Relaxed structures from a DFT study of a Si vacancy near the interface of SiO2 on Si(001) (model 3)

They can include metastable forms and reference structures, such as a clean host or a free molecule. Learned potentials proposed many of the starting structures, and made any amorphous part.

A periodic cell (H12O138Si265), relaxed in HSE06:
415
Lattice="10.8886 10.8886 0 -10.8886 10.8886 0 0.5359 0.1607 30.0152" pbc="T T T"
O -8.06 8.191 0.17
O 2.821 8.191 0.183
O -2.57 2.713 0.286
O -2.557 13.591 0.27
Si 1.664 7.106 0.637
Si -6.943 9.313 0.64
Si 4.412 15.01 0.645
Si 1.68 17.988 0.629
Si 3.941 9.311 0.653
Si -9.592 12.158 0.72
Si 1.299 12.158 0.73
Si -6.492 14.993 0.653
Si -3.421 7.373 0.795
Si -1.73 9.097 0.758
Si -3.63 12.447 0.78
Si 7.252 12.461 0.811
Si -3.423 18.265 0.801
Si -1.735 19.993 0.764
Si -1.457 3.779 0.87
Si -1.438 14.653 0.854
Si 2.825 5.412 1.871
Si 2.841 16.307 1.871
Si -2.567 5.517 2.004
Si -5.3 8.206 1.954
Si 0.094 8.208 1.997
Si 5.587 8.205 1.965
Si -8.054 10.911 1.985
Si 2.834 10.912 1.996
Si -2.555 16.398 1.988
Si 0.1 19.093 1.982
Si -2.578 10.839 2.103
Si 8.31 10.844 2.116
Si -5.213 13.643 2.062
Si 5.671 13.662 2.075
Si 0.061 2.611 2.18
Si 0.065 13.497 2.189
Si 1.494 4.08 3.33
Si -6.653 6.766 3.275
Si 4.227 6.759 3.275
Si -6.657 12.262 3.338
Si 4.231 12.272 3.339
Si 1.504 14.974 3.325
Si -3.912 4.164 3.417
Si -1.169 6.784 3.394
Si -9.426 9.562 3.358
Si -4.039 9.562 3.411
Si 1.459 9.564 3.366
Si 6.849 9.566 3.42
Si -3.907 15.042 3.401
Si -1.162 17.672 3.385
Si -1.247 12.149 3.522
Si 9.644 12.155 3.526
Si -8.027 8.148 4.645
Si 2.855 8.146 4.647
Si 0.166 5.422 4.744
Si -5.327 5.472 4.735
Si -2.611 8.16 4.694
Si -8.03 13.617 4.697
Si 2.862 13.626 4.699
Si -5.327 16.35 4.726
Si 0.176 16.314 4.739
Si -2.601 19.051 4.692
Si -2.593 2.735 4.761
Si 0.145 10.841 4.826
Si -5.351 10.918 4.769
Si 5.537 10.93 4.771
Si -2.593 13.617 4.757
Si 0.151 21.731 4.822
Si -1.208 4.069 6.101
Si -3.957 6.818 6.089
Si 1.519 6.804 6.064
Si -6.703 9.505 6.068
Si -1.262 9.484 6.104
Si 4.178 9.517 6.057
Si -9.383 12.257 6.095
Si -3.969 12.268 6.104
Si 1.508 12.262 6.084
Si 6.92 12.281 6.11
Si -6.678 14.974 6.071
Si -1.198 14.954 6.087
Si 4.216 14.984 6.074
Si -3.954 17.706 6.074
Si 1.531 17.695 6.065
Si -1.252 20.38 6.108
Si -2.594 5.433 7.43
Si 2.859 5.446 7.44
Si 0.12 8.131 7.425
Si 5.561 8.182 7.423
Si -8.046 10.87 7.434
Si -2.606 10.879 7.445
Si 2.84 10.883 7.431
Si 8.289 10.896 7.445
Si -5.325 13.622 7.441
Si 5.567 13.64 7.449
Si -2.583 16.32 7.409
Si 2.873 16.341 7.448
Si 0.138 19.025 7.426
Si 0.135 2.709 7.464
Si -5.325 8.171 7.451
Si 0.146 13.596 7.457
Si 1.499 4.076 8.797
Si -1.23 6.775 8.788
Si 4.215 6.816 8.794
Si -3.972 9.533 8.814
Si 1.457 9.521 8.765
Si 6.91 9.547 8.788
Si -6.685 12.244 8.766
Si -1.231 12.226 8.801
Si 9.648 12.244 8.826
Si 4.202 12.265 8.763
Si -3.939 14.969 8.777
Si 1.518 14.96 8.79
Si 6.941 14.979 8.813
Si -1.215 17.662 8.769
Si 4.222 17.694 8.835
Si 1.476 20.4 8.789
Si 0.124 5.418 10.148
Si -2.596 8.137 10.134
Si 2.818 8.184 10.126
Si -5.349 10.913 10.146
Si 5.544 10.936 10.128
Si -8.023 13.595 10.138
Si -2.596 13.594 10.144
Si -5.292 16.333 10.124
Si 0.15 16.305 10.126
Si -2.599 19.031 10.082
Si 0.124 10.86 10.162
Si 2.875 13.605 10.16
Si 8.277 13.61 10.192
Si 5.594 16.326 10.193
Si 2.833 19.062 10.176
Si 0.128 21.753 10.159
Si 4.152 9.6 11.449
Si -1.228 4.082 11.536
Si -3.935 6.809 11.545
Si 1.488 6.784 11.481
Si -1.246 9.478 11.5
Si -6.712 9.58 11.52
Si -9.373 12.228 11.494
Si 1.514 12.225 11.489
Si -3.996 12.266 11.505
Si 6.865 12.271 11.544
Si -1.196 14.94 11.469
Si 4.242 14.946 11.549
Si -6.639 14.958 11.471
Si 1.492 17.645 11.511
Si -3.932 17.692 11.472
Si -1.264 20.366 11.458
Si 5.534 8.228 12.699
Si 0.163 2.691 12.829
Si 2.906 5.442 12.797
Si -5.329 8.221 12.825
Si -2.675 10.827 12.792
Si 8.219 10.816 12.778
Si 0.167 13.579 12.819
Si -2.551 16.3 12.804
Si 0.057 18.969 12.814
Si -2.577 5.441 12.925
Si 0.105 8.09 12.859
Si -8.053 10.921 12.945
Si 2.841 10.91 12.922
Si -5.314 13.651 12.912
Si 2.9 16.324 12.886
Si 5.541 13.613 13.017
Si -1.278 12.183 14.031
Si 9.595 12.186 14.04
Si 1.559 4.08 14.139
Si 4.279 6.865 14.086
Si 1.407 20.323 14.127
Si 1.488 9.435 14.169
Si 6.84 9.482 14.158
Si 1.547 14.918 14.198
Si -3.909 15.041 14.23
Si -1.284 17.641 14.247
Si 4.251 17.777 14.207
Si -1.228 6.789 14.323
Si -4.018 9.539 14.253
Si -6.659 12.314 14.326
Si 6.946 15.028 14.336
Si 4.162 12.226 14.415
Si 5.981 5.95 15.447
Si 10.698 10.597 15.357
Si 0.003 10.755 15.379
Si 0.226 5.37 15.548
Si 7.849 7.804 15.487
Si 2.911 8.135 15.525
Si 8.354 13.522 15.496
Si -2.51 13.569 15.453
Si 0.182 16.271 15.522
Si 2.788 19.066 15.539
Si 3.086 3.051 15.628
Si -5.148 5.749 15.645
Si -2.647 8.195 15.631
Si 5.558 10.783 15.683
Si -5.308 10.938 15.685
Si 3.009 13.838 15.754
O 1.028 11.8 16.112
O 0.739 0.544 16.416
Si -0.778 3.604 16.698
Si 4.344 4.779 16.745
Si -0.831 14.568 16.741
Si 1.807 6.557 16.837
Si 9.072 9.472 16.76
Si -6.882 9.64 16.883
Si -1.504 9.77 16.88
Si 7.214 11.982 16.862
Si -3.602 12.101 16.911
Si 4.19 15.501 16.854
Si 1.74 17.42 16.864
O 2.315 2.486 16.995
Si 4.325 9.255 17.04
Si 0.789 1.947 17.213
Si -3.985 7.114 17.242
Si 0.77 12.937 17.238
O 2.288 13.524 17.248
O 8.214 10.758 17.328
O 3.091 5.661 17.356
O -2.536 10.946 17.406
O 2.974 16.477 17.395
H -7.784 10.564 17.622
H 3.428 10.103 17.882
O -5.869 14.908 18.003
O -0.969 19.819 18.042
H -1.172 4.015 18.058
O 1.066 7.186 18.147
O 5.004 14.875 18.119
H -1.325 14.991 18.067
O -0.902 8.983 18.188
O 6.743 12.863 18.158
O -4.026 13.028 18.198
O 0.945 17.98 18.171
Si -5.501 8.536 18.373
O 0.249 12.163 18.554
O 0.403 1.541 18.718
O 6.798 7.281 18.811
Si 6.305 14.262 18.845
Si -4.596 14.401 18.84
O -3.343 4.43 18.877
O -1.333 6.431 18.925
Si -0.272 7.669 18.907
Si 5.494 8.283 18.941
O -3.497 15.596 18.903
O -1.553 17.421 18.877
Si -0.39 18.552 18.862
Si -2.905 5.994 19.106
O -4.868 9.81 19.22
O 5.979 9.793 19.437
Si -3.039 17.069 19.407
O -6.111 7.53 19.528
Si 0.012 12.153 20.144
Si -0.003 1.313 20.243
O 5.846 13.957 20.348
O -5.122 14.094 20.322
O 0.043 19.046 20.336
O 0.163 8.136 20.395
O -1.567 12.099 20.539
O 9.278 12.103 20.532
O -3.168 6.288 20.695
Si -5.224 10.415 20.685
O -10.268 10.774 20.714
O 0.683 10.785 20.708
O -6.193 11.702 20.659
O 0.669 13.506 20.695
O 4.598 11.679 20.837
Si 5.613 10.432 20.887
O 0.575 2.584 21.017
O -7.678 13.801 21.015
O 3.258 13.896 20.993
O -2.929 17.091 21.02
Si -6.309 7.692 21.133
Si 4.62 7.732 21.096
Si -6.186 13.236 21.179
Si 4.701 13.246 21.23
Si 0.035 9.441 21.342
Si -0.047 20.32 21.323
O 3.106 7.206 21.364
O -3.853 10.901 21.361
O 1.589 15.869 21.436
O 1.623 4.94 21.514
O -5.983 9.239 21.51
O 6.982 10.995 21.513
O 3.064 18.152 21.488
O -1.547 9.703 21.587
O 9.264 9.712 21.585
Si -2.296 11.134 21.628
Si 1.789 14.251 21.575
Si 1.808 3.326 21.719
O 4.899 9.228 21.726
Si 8.566 11.169 21.661
O 5.591 6.688 21.869
O -5.323 6.748 21.989
Si -3.847 6.122 22.161
Si 2.408 6.097 22.32
Si -3.871 16.983 22.327
Si 2.351 16.976 22.335
O -3.918 4.571 22.635
O 0.764 9.191 22.75
O -5.665 13.361 22.707
O 0.694 20.013 22.714
O 5.197 13.446 22.757
O -3.976 15.436 22.781
O 3.561 5.314 23.145
O -2.134 11.796 23.083
O 8.824 11.813 23.112
O 1.558 13.706 23.073
O 3.496 16.15 23.125
O 1.73 2.827 23.243
O -3.086 6.946 23.334
O 1.456 6.785 23.418
O 1.376 17.609 23.445
Si -4.746 14.305 23.644
Si 6.207 14.393 23.593
O -3.307 17.863 23.557
H 1.993 14.127 23.818
Si 0.71 8.112 23.944
Si 0.629 18.954 23.925
H 2.067 3.357 23.968
O -0.891 18.572 24.235
O -0.801 7.73 24.294
O 7.222 13.44 24.406
Si -2.795 12.054 24.523
Si 8.119 12.1 24.527
O -3.72 13.373 24.462
Si 3.925 5.118 24.694
Si -2.253 7.204 24.697
O -5.662 15.067 24.735
O 5.343 15.229 24.678
Si 3.93 15.996 24.661
Si -2.308 18.112 24.801
O -3.684 10.757 24.945
O 7.22 10.812 24.971
O 1.41 8.713 25.249
O 1.301 19.575 25.238
O 2.663 4.331 25.35
O 2.745 15.092 25.312
O 4.06 17.442 25.345
O 4.176 6.551 25.366
O -2.12 5.804 25.517
O -1.574 12.328 25.544
O 9.323 12.363 25.567
O -2.151 16.709 25.602
O -2.919 8.334 25.66
O 8.037 8.407 25.771
O -5.438 8.8 25.755
O 5.504 8.824 25.782
H -8.076 10.616 25.847
Si -3.991 9.518 25.944
H 2.907 10.627 25.937
Si 6.933 9.575 25.984
O 0.755 2.723 26.222
O 0.765 13.57 26.172
Si -6.366 7.65 26.438
Si -8.776 9.455 26.405
Si 2.193 9.454 26.45
Si 4.603 7.655 26.465
Si 2.042 14.449 26.617
Si -0.733 2.257 26.694
Si 2.03 3.608 26.653
Si -0.722 13.11 26.662
O -1.541 3.625 27.04
Si -1.911 5.206 27.007
O -7.683 8.398 27.01
O 3.273 8.376 27.044
O -1.511 14.486 27.028
Si -1.894 16.064 27.06
O 3.135 13.509 27.336
O -7.726 13.551 27.298
O -3.958 10.162 27.439
O 5.314 15.037 27.439
O 6.951 10.209 27.476
O -5.538 15.045 27.461
O 1.077 20.858 27.541
O -5.541 6.829 27.576
O 5.438 6.838 27.599
O 1.131 9.944 27.573
O 1.64 15.656 27.601
O 1.643 4.782 27.676
O -0.696 6.038 27.712
O -0.679 16.905 27.749
O -3.292 5.417 27.81
O -5.508 12.332 27.765
O 5.373 12.338 27.781
O -0.538 1.197 27.909
O -0.515 12.049 27.875
O -3.249 16.243 27.911
Si -6.294 13.72 28.021
Si 4.575 13.716 28.032
Si 6.019 16.342 28.115
Si -4.833 16.335 28.159
Si -4.727 11.111 28.504
Si 6.152 11.13 28.536
Si 0.57 5.545 28.602
Si 0.159 10.747 28.584
Si 11.024 10.765 28.584
Si 0.609 16.396 28.592
O -0.943 9.721 29.196
O 9.926 9.739 29.203
O 1.367 6.743 29.331
O -5.779 10.19 29.322
O 5.101 10.191 29.334
O 1.417 17.587 29.319
H -3.166 7.282 29.381
H -3.176 18.192 29.385
O -3.662 11.808 29.491
O 7.2 11.828 29.533
O -6.489 14.018 29.602
O 4.398 14.028 29.611
O 0.052 15.321 29.649
H 2.375 2.359 29.743
O -0.004 4.481 29.657
O 5.791 16.237 29.722
H 2.382 13.246 29.755
O -5.111 16.24 29.757
O -9.917 11.212 29.889
O 0.964 11.22 29.898

A periodic cell (H12O138Si265, charge -1, net moment 1 μB), relaxed in HSE06:
415
Lattice="10.8886 10.8886 0 -10.8886 10.8886 0 0.5359 0.1607 30.0152" pbc="T T T"
O -8.065 8.19 0.177
O 2.822 8.186 0.179
O -2.574 2.709 0.278
O -2.557 13.59 0.272
Si 1.668 7.096 0.632
Si 4.411 15.008 0.647
Si 1.676 17.986 0.635
Si -6.947 9.311 0.651
Si 3.939 9.307 0.652
Si -9.591 12.153 0.719
Si 1.3 12.152 0.732
Si -6.483 14.989 0.661
Si -3.423 7.373 0.797
Si -1.73 9.095 0.76
Si -3.627 12.446 0.789
Si 7.249 12.454 0.8
Si -3.421 18.259 0.801
Si -1.732 19.988 0.768
Si -1.46 3.773 0.866
Si -1.437 14.649 0.861
Si 2.828 5.407 1.873
Si 2.84 16.307 1.873
Si -2.568 5.513 2.002
Si -5.301 8.206 1.96
Si 0.096 8.201 1.991
Si 5.586 8.201 1.963
Si -8.056 10.913 1.992
Si 2.833 10.906 1.998
Si -2.552 16.396 1.993
Si 0.1 19.093 1.991
Si -2.574 10.838 2.107
Si 8.305 10.842 2.113
Si -5.205 13.646 2.073
Si 5.669 13.654 2.072
Si 0.052 2.6 2.179
Si 0.068 13.493 2.192
Si 1.49 4.074 3.326
Si -6.656 6.766 3.278
Si 4.227 6.758 3.277
Si -6.657 12.266 3.342
Si 4.229 12.269 3.342
Si 1.503 14.973 3.328
Si -3.916 4.161 3.413
Si -1.169 6.784 3.392
Si -9.427 9.564 3.366
Si -4.038 9.565 3.413
Si 1.457 9.559 3.365
Si 6.846 9.564 3.42
Si -3.902 15.045 3.411
Si -1.164 17.673 3.392
Si -1.245 12.149 3.526
Si 9.635 12.153 3.529
Si -8.027 8.15 4.65
Si 2.855 8.147 4.649
Si 0.166 5.422 4.742
Si -5.331 5.47 4.734
Si -2.607 8.164 4.694
Si -8.031 13.622 4.7
Si 2.861 13.625 4.702
Si 0.176 16.315 4.744
Si -5.326 16.354 4.731
Si -2.604 19.053 4.697
Si -2.598 2.736 4.763
Si 0.147 10.841 4.826
Si -5.349 10.922 4.771
Si 5.536 10.929 4.774
Si -2.588 13.619 4.763
Si 0.146 21.734 4.826
Si -1.211 4.074 6.099
Si -3.959 6.822 6.081
Si 1.518 6.806 6.066
Si -6.702 9.51 6.068
Si -1.26 9.491 6.109
Si 4.176 9.518 6.063
Si -9.386 12.263 6.096
Si -3.968 12.275 6.108
Si 1.506 12.263 6.089
Si 6.916 12.283 6.114
Si -6.679 14.98 6.076
Si -1.198 14.958 6.095
Si 4.211 14.985 6.078
Si -3.956 17.71 6.082
Si 1.529 17.697 6.069
Si -1.256 20.383 6.114
Si -2.597 5.443 7.424
Si 2.86 5.455 7.446
Si 0.124 8.139 7.429
Si -5.321 8.176 7.446
Si 5.56 8.187 7.432
Si -8.046 10.876 7.431
Si 2.838 10.886 7.436
Si -5.324 13.63 7.444
Si -2.584 16.325 7.417
Si 0.135 19.028 7.43
Si 0.134 2.717 7.465
Si -2.602 10.891 7.45
Si 8.285 10.9 7.451
Si 0.145 13.599 7.463
Si 5.562 13.642 7.454
Si 2.868 16.343 7.453
Si 1.497 4.086 8.8
Si -1.236 6.788 8.782
Si 4.215 6.822 8.807
Si -3.969 9.541 8.81
Si 1.463 9.524 8.778
Si 6.909 9.552 8.798
Si -1.233 12.241 8.815
Si -6.687 12.252 8.764
Si 4.199 12.266 8.771
Si 9.646 12.253 8.826
Si -3.943 14.978 8.787
Si 1.511 14.965 8.799
Si 6.936 14.992 8.807
Si -1.219 17.668 8.777
Si 4.222 17.703 8.829
Si 1.476 20.408 8.786
Si 0.119 5.439 10.14
Si -2.593 8.153 10.135
Si 2.827 8.193 10.148
Si -5.346 10.92 10.138
Si 5.539 10.938 10.139
Si -8.021 13.605 10.137
Si -5.293 16.341 10.14
Si 0.14 16.308 10.137
Si -2.6 19.038 10.093
Si 0.126 10.869 10.167
Si -2.6 13.611 10.163
Si 2.875 13.613 10.164
Si 8.271 13.627 10.183
Si 5.592 16.341 10.19
Si 2.835 19.069 10.169
Si 0.131 21.762 10.154
Si -1.236 4.107 11.521
Si -3.944 6.833 11.541
Si 1.482 6.791 11.485
Si 6.956 6.812 11.489
Si -1.243 9.492 11.51
Si 9.632 9.49 11.456
Si -6.714 9.594 11.509
Si 4.176 9.592 11.487
Si -9.375 12.242 11.488
Si 1.519 12.23 11.495
Si -4.012 12.276 11.507
Si 6.864 12.288 11.534
Si -6.647 14.964 11.482
Si -1.217 14.969 11.504
Si 4.242 14.961 11.549
Si 1.492 17.656 11.503
Si 0.152 2.716 12.805
Si 2.89 5.446 12.804
Si -5.337 8.244 12.83
Si 5.556 8.217 12.755
Si -2.682 10.842 12.791
Si 8.217 10.832 12.759
Si 0.165 13.585 12.815
Si 0.054 18.967 12.81
Si -2.581 5.471 12.913
Si 0.119 8.114 12.872
Si -8.052 10.929 12.934
Si 2.85 10.922 12.934
Si -5.325 13.653 12.927
Si -2.573 16.33 12.86
Si 2.895 16.337 12.883
Si 5.543 13.632 13.012
Si -1.281 12.194 14.03
Si 9.589 12.215 14.004
Si 1.535 4.079 14.14
Si 4.289 6.82 14.109
Si 1.405 20.333 14.099
Si 1.513 9.446 14.2
Si 6.917 9.48 14.176
Si 1.543 14.923 14.192
Si 4.235 17.8 14.209
Si -1.238 6.819 14.316
Si -4.032 9.57 14.262
Si -6.694 12.326 14.335
Si -3.964 15.064 14.263
Si 6.946 15.06 14.323
Si -1.296 17.703 14.285
Si 4.176 12.244 14.42
Si 10.775 10.7 15.321
Si 0.002 10.77 15.386
Si -2.514 13.597 15.433
Si 0.221 5.409 15.533
Si 5.92 5.919 15.532
Si 2.969 8.143 15.535
Si 8.375 13.571 15.469
Si 0.173 16.281 15.497
Si 2.767 19.088 15.541
Si -5.159 5.77 15.637
Si 7.974 7.947 15.614
Si -2.655 8.225 15.63
Si 5.621 10.811 15.641
Si 3.039 3.047 15.652
Si -5.318 10.979 15.699
Si 3.001 13.851 15.757
O 1.004 11.841 16.113
O 0.923 0.732 16.2
Si -0.776 3.652 16.7
Si 4.273 4.746 16.704
Si 9.219 9.63 16.736
Si -0.852 14.602 16.747
Si 1.808 6.586 16.825
Si 7.251 12.032 16.829
Si 4.173 15.527 16.848
Si 1.71 17.425 16.848
Si -6.897 9.668 16.88
Si -1.519 9.803 16.89
Si -3.596 12.159 16.915
Si 4.533 9.193 16.977
O 2.314 2.586 17.093
Si 0.799 1.999 17.189
Si -3.999 7.139 17.232
O 3.033 5.634 17.346
O 8.295 10.869 17.327
Si 0.753 12.967 17.252
O 2.274 13.549 17.253
O -2.545 10.986 17.415
O 2.959 16.504 17.391
H -7.797 10.581 17.633
H 3.714 9.939 17.986
O -5.968 14.826 17.96
O -0.846 19.965 18.045
H -1.189 4.046 18.059
O 1.038 7.218 18.118
O 6.728 12.897 18.117
O 4.985 14.911 18.121
H -1.372 15.061 18.055
O 0.866 17.937 18.145
O -0.932 9.013 18.206
O -3.97 13.135 18.187
Si -5.512 8.562 18.359
O 0.322 1.395 18.608
O 0.256 12.167 18.567
Si 5.893 8.119 18.705
Si 6.294 14.285 18.818
Si -4.636 14.497 18.781
O -3.66 15.803 18.77
O -1.703 17.615 18.817
Si -0.424 18.617 18.826
O -3.355 4.452 18.857
O -1.354 6.452 18.918
Si -0.29 7.686 18.893
Si -2.923 6.015 19.095
O -4.87 9.829 19.214
Si -3.244 17.314 19.256
O 6.212 9.585 19.438
O -6.117 7.552 19.517
O 4.803 7.391 19.719
Si 0.003 1.258 20.168
Si 0.016 12.126 20.155
O 5.849 13.96 20.322
O -5.095 14.185 20.292
O 0.053 19.019 20.32
O 0.159 8.119 20.388
O -1.564 12.062 20.549
O 9.297 12.065 20.528
O -6.138 11.765 20.64
O -3.185 6.285 20.693
Si -5.226 10.438 20.676
O -10.239 10.748 20.69
O 0.69 10.759 20.723
O 4.719 11.603 20.668
O 0.667 13.471 20.732
Si 5.7 10.321 20.792
O 0.63 2.561 20.853
O -3.19 17.285 20.896
O -7.644 13.849 21.012
O 3.27 13.756 20.975
Si -6.325 7.72 21.117
Si -6.142 13.304 21.146
Si 4.744 13.15 21.164
Si 4.546 7.643 21.296
Si -0.01 20.292 21.306
Si 0.047 9.409 21.351
O -3.846 10.858 21.382
O 1.66 15.81 21.421
O 1.562 4.928 21.5
O -6.033 9.278 21.484
O 7.015 10.913 21.511
O 3.058 18.143 21.473
O 3.013 7.247 21.599
O 4.888 9.195 21.64
O -1.531 9.675 21.617
O 9.31 9.68 21.602
Si -2.29 11.101 21.641
Si 1.83 14.188 21.577
Si 1.798 3.311 21.652
Si 8.593 11.126 21.657
O -5.33 6.796 21.985
Si -3.877 6.119 22.151
O 5.497 6.715 22.215
Si 2.374 16.948 22.317
Si -3.884 17.044 22.331
Si 2.298 6.045 22.403
O -3.983 4.565 22.613
O 0.785 9.122 22.75
O 5.232 13.343 22.701
O -5.611 13.426 22.674
O -3.877 15.475 22.744
O 0.746 19.983 22.689
O -2.129 11.77 23.095
O 8.836 11.784 23.105
O 1.612 13.673 23.088
O 3.531 16.153 23.12
O 1.644 2.777 23.164
O 3.448 5.216 23.179
O -3.108 6.915 23.34
O 1.38 17.571 23.423
O 1.307 6.671 23.508
O -3.154 17.889 23.498
Si 6.186 14.338 23.551
Si -4.676 14.359 23.605
H 2.026 14.124 23.827
H 2.067 3.237 23.892
Si 0.699 18.949 23.918
Si 0.664 8.077 23.969
O -0.868 7.804 24.319
O -0.802 18.613 24.343
O -3.687 13.398 24.439
O 7.233 13.424 24.37
Si -2.796 12.055 24.525
Si 8.118 12.079 24.509
Si 3.929 5.082 24.699
Si -2.293 7.203 24.706
O -5.585 15.142 24.691
O 5.306 15.127 24.661
Si 3.939 15.972 24.658
Si -2.246 18.127 24.804
O -3.704 10.773 24.962
O 7.207 10.8 24.957
O 1.446 19.593 25.179
O 1.393 8.675 25.262
O 2.72 15.11 25.305
O 2.738 4.216 25.381
O 4.114 6.535 25.359
O 4.115 17.407 25.357
O -2.123 5.806 25.523
O -1.579 12.319 25.555
O 9.31 12.344 25.563
O -2.129 16.715 25.599
O -2.982 8.316 25.67
O 8.038 8.402 25.765
O -5.477 8.822 25.77
O 5.5 8.793 25.753
H 2.877 10.616 25.904
Si -4.02 9.527 25.951
Si 6.921 9.559 25.967
H -7.991 10.615 25.956
O 0.76 2.682 26.213
O 0.76 13.568 26.172
Si 4.583 7.639 26.444
Si -8.728 9.438 26.425
Si 2.179 9.444 26.442
Si -6.353 7.631 26.452
Si 2.03 14.46 26.613
Si -0.734 2.233 26.683
Si 2.037 3.552 26.67
Si -0.725 13.107 26.665
O -1.526 3.613 27.026
Si -1.899 5.194 27.005
O -7.68 8.342 27.047
O 3.274 8.383 27.039
O -1.512 14.484 27.028
Si -1.903 16.061 27.057
O 3.134 13.53 27.327
O -7.757 13.487 27.37
O 5.323 15.041 27.439
O -3.962 10.154 27.452
O 6.922 10.199 27.459
O -5.587 15.028 27.455
O 1.06 20.815 27.514
O -5.501 6.831 27.584
O 5.417 6.818 27.575
O 1.127 9.943 27.571
O 1.619 15.666 27.593
O 1.639 4.753 27.659
O -0.683 6.027 27.707
O -3.273 5.392 27.824
O -5.501 12.323 27.768
O 5.362 12.34 27.779
O -0.706 16.903 27.775
O -0.513 12.05 27.881
O 10.349 12.06 27.898
O -3.278 16.219 27.879
Si -6.307 13.694 28.044
Si 4.572 13.724 28.028
Si -4.86 16.316 28.14
Si 6.039 16.336 28.124
Si -4.727 11.104 28.517
Si 6.142 11.127 28.526
Si 0.581 5.525 28.595
Si 0.158 10.745 28.586
Si 11.034 10.744 28.57
Si 0.595 16.397 28.6
O -0.946 9.719 29.195
O 9.937 9.73 29.207
O 1.385 6.721 29.32
O -5.784 10.189 29.331
O 5.095 10.193 29.334
O 1.406 17.586 29.326
H -3.17 7.287 29.381
H -3.171 18.178 29.385
O -3.663 11.803 29.502
O 7.201 11.822 29.516
O -6.468 13.992 29.627
O 4.389 14.037 29.605
O 0 4.468 29.654
O 0.057 15.311 29.655
O -5.122 16.231 29.741
O 5.801 16.23 29.729
H 2.376 2.38 29.769
H 2.384 13.236 29.754
O -9.88 11.204 29.851
O 0.965 11.213 29.9
